First-principles data

DFT (r2SCAN) predicts that ScAs in P63/mmc has a ⟨V_Bader⟩(Sc) of 11.2 Å^3 and a ⟨V_Bader⟩(As) of 31.1 Å^3.
r²SCAN+rVV10 gives SrLa5Se8 in I-4 a ⟨V_Bader⟩(Sr) of 18.4 Å^3, a ⟨V_Bader⟩(La) of 21.7 Å^3 and a ⟨V_Bader⟩(Se) of 31.0 Å^3.
r²SCAN+U gives Na2CeVF8 in P2/m a ⟨V_Bader⟩(Na) of 8.2 Å^3, a ⟨V_Bader⟩(Ce) of 17.8 Å^3, a ⟨V_Bader⟩(V) of 8.1 Å^3 and a ⟨V_Bader⟩(F) of 14.8 Å^3.
r²SCAN+rVV10 gives AgSb5 in Cmmm a ⟨V_Bader⟩(Ag) of 22.8 Å^3 and a ⟨V_Bader⟩(Sb) of 28.2 Å^3.
DFT (r2SCAN) predicts that ordered Zr0.5Ti0.5Ta0.5Nb0.5 in F-43m has a ⟨V_Bader⟩(Zr) of 16.9 Å^3, a ⟨V_Bader⟩(Ti) of 13.2 Å^3, a ⟨V_Bader⟩(Ta) of 24.7 Å^3 and a ⟨V_Bader⟩(Nb) of 21.7 Å^3.
r²SCAN+rVV10 predicts that C20H26N4O6 in P-1 has a ⟨V_Bader⟩(C) of 9.5 Å^3, a ⟨V_Bader⟩(H) of 5.2 Å^3, a ⟨V_Bader⟩(O) of 17.1 Å^3 and a ⟨V_Bader⟩(N) of 13.0 Å^3.
DFT (r2SCAN) predicts that Mn2FeSi in F-43m has a ⟨V_Bader⟩(Mn) of 10.5 Å^3, a ⟨V_Bader⟩(Fe) of 11.3 Å^3 and a ⟨V_Bader⟩(Si) of 12.9 Å^3.
DFT (r2SCAN) gives Mg3Co2Si in Fd-3m a ⟨V_Bader⟩(Mg) of 7.0 Å^3, a ⟨V_Bader⟩(Co) of 25.1 Å^3 and a ⟨V_Bader⟩(Si) of 18.0 Å^3.
r²SCAN+rVV10 predicts that C22H22N2O6 in P-1 has a ⟨V_Bader⟩(C) of 8.9 Å^3, a ⟨V_Bader⟩(H) of 5.5 Å^3, a ⟨V_Bader⟩(O) of 17.6 Å^3 and a ⟨V_Bader⟩(N) of 13.2 Å^3.
DFT (r2SCAN) gives CaPtAl5 in P4/mmm a ⟨V_Bader⟩(Ca) of 12.5 Å^3, a ⟨V_Bader⟩(Pt) of 40.4 Å^3 and a ⟨V_Bader⟩(Al) of 15.1 Å^3.
r²SCAN+rVV10 gives K3SnAs3 in Cm a ⟨V_Bader⟩(K) of 23.3 Å^3, a ⟨V_Bader⟩(Sn) of 33.4 Å^3 and a ⟨V_Bader⟩(As) of 37.6 Å^3.
DFT (r2SCAN) predicts that kappa-Na2Si2O5 has a ⟨V_Bader⟩(Na) of 8.9 Å^3, a ⟨V_Bader⟩(Si) of 2.8 Å^3 and a ⟨V_Bader⟩(O) of 18.3 Å^3.
DFT (r2SCAN) predicts that YTaIr in Imma has a ⟨V_Bader⟩(Y) of 14.9 Å^3, a ⟨V_Bader⟩(Ta) of 18.7 Å^3 and a ⟨V_Bader⟩(Ir) of 25.7 Å^3.
DFT (r2SCAN) gives MgCoRhAl in F-43m a ⟨V_Bader⟩(Mg) of 4.8 Å^3, a ⟨V_Bader⟩(Co) of 17.0 Å^3, a ⟨V_Bader⟩(Rh) of 24.7 Å^3 and a ⟨V_Bader⟩(Al) of 7.0 Å^3.
DFT (r2SCAN) gives Sc2Mg2C in R-3m a ⟨V_Bader⟩(Sc) of 12.6 Å^3, a ⟨V_Bader⟩(Mg) of 28.6 Å^3 and a ⟨V_Bader⟩(C) of 18.2 Å^3.
r²SCAN+rVV10 predicts that C11H15AgCl2N2O6S in P21 has a ⟨V_Bader⟩(Cl) of 27.4 Å^3.
DFT (r2SCAN) gives HfNb3Cr8 in P3m1 a ⟨V_Bader⟩(Hf) of 13.5 Å^3, a ⟨V_Bader⟩(Nb) of 15.2 Å^3 and a ⟨V_Bader⟩(Cr) of 13.7 Å^3.
DFT (r2SCAN) predicts that V2FeCo2 in Cmc21 has a ⟨V_Bader⟩(V) of 10.0 Å^3, a ⟨V_Bader⟩(Fe) of 13.1 Å^3 and a ⟨V_Bader⟩(Co) of 13.0 Å^3.
DFT (r2SCAN) gives FePt5Sb in P4/mmm a ⟨V_Bader⟩(Fe) of 9.6 Å^3, a ⟨V_Bader⟩(Pt) of 18.1 Å^3 and a ⟨V_Bader⟩(Sb) of 17.1 Å^3.
DFT (r2SCAN) gives NbV3Cr4 in P4/mmm a ⟨V_Bader⟩(Nb) of 15.9 Å^3, a ⟨V_Bader⟩(V) of 11.8 Å^3 and a ⟨V_Bader⟩(Cr) of 14.1 Å^3.
DFT (r2SCAN) predicts that Y3Mg2Ir3Zn in Amm2 has a ⟨V_Bader⟩(Y) of 15.4 Å^3, a ⟨V_Bader⟩(Mg) of 6.4 Å^3, a ⟨V_Bader⟩(Ir) of 34.6 Å^3 and a ⟨V_Bader⟩(Zn) of 16.1 Å^3.
r²SCAN+U predicts that Ti11O18 in P1 has a ⟨V_Bader⟩(Ti) of 7.9 Å^3 and a ⟨V_Bader⟩(O) of 12.8 Å^3.
DFT (r2SCAN) predicts that NaBaAsF6 in P312 has a ⟨V_Bader⟩(Na) of 7.9 Å^3, a ⟨V_Bader⟩(Ba) of 26.9 Å^3, a ⟨V_Bader⟩(As) of 11.0 Å^3 and a ⟨V_Bader⟩(F) of 17.7 Å^3.
DFT (r2SCAN) gives ScPtAu2 in P4mm a ⟨V_Bader⟩(Sc) of 9.9 Å^3, a ⟨V_Bader⟩(Pt) of 21.1 Å^3 and a ⟨V_Bader⟩(Au) of 19.7 Å^3.
DFT (r2SCAN) gives LiLaBe2H8 in P-3 a ⟨V_Bader⟩(Li) of 3.6 Å^3, a ⟨V_Bader⟩(La) of 19.9 Å^3, a ⟨V_Bader⟩(Be) of 2.1 Å^3 and a ⟨V_Bader⟩(H) of 11.2 Å^3.
r²SCAN+rVV10 gives BaLaInS4 in P21/m a ⟨V_Bader⟩(Ba) of 27.4 Å^3, a ⟨V_Bader⟩(La) of 21.5 Å^3, a ⟨V_Bader⟩(In) of 17.0 Å^3 and a ⟨V_Bader⟩(S) of 31.5 Å^3.
DFT (r2SCAN) predicts that TiTa2Te4 in C2/m has a ⟨V_Bader⟩(Ti) of 12.7 Å^3, a ⟨V_Bader⟩(Ta) of 16.4 Å^3 and a ⟨V_Bader⟩(Te) of 31.4 Å^3.
DFT (r2SCAN) gives MgSn(SO4)2 in C2/m a ⟨V_Bader⟩(Mg) of 4.6 Å^3, a ⟨V_Bader⟩(Sn) of 20.2 Å^3, a ⟨V_Bader⟩(S) of 3.5 Å^3 and a ⟨V_Bader⟩(O) of 15.4 Å^3.
DFT (r2SCAN) predicts that Mg3AuIn in Pm-3m has a ⟨V_Bader⟩(Mg) of 7.6 Å^3, a ⟨V_Bader⟩(Au) of 41.4 Å^3 and a ⟨V_Bader⟩(In) of 38.5 Å^3.
r²SCAN+rVV10 predicts that C10H12N2O11S2U in P-1 has a ⟨V_Bader⟩(N) of 13.5 Å^3, a ⟨V_Bader⟩(H) of 4.3 Å^3, a ⟨V_Bader⟩(U) of 14.5 Å^3, a ⟨V_Bader⟩(C) of 10.4 Å^3, a ⟨V_Bader⟩(O) of 16.9 Å^3 and a ⟨V_Bader⟩(S) of 3.6 Å^3.
r²SCAN+U predicts that Tl2NpO2Cl4 in C2/m has a ⟨V_Bader⟩(Tl) of 31.2 Å^3, a ⟨V_Bader⟩(Np) of 15.9 Å^3, a ⟨V_Bader⟩(O) of 17.5 Å^3 and a ⟨V_Bader⟩(Cl) of 29.6 Å^3.
r²SCAN+rVV10 gives Ag5I4Cl in R3m a ⟨V_Bader⟩(Ag) of 25.1 Å^3, a ⟨V_Bader⟩(I) of 42.9 Å^3 and a ⟨V_Bader⟩(Cl) of 29.8 Å^3.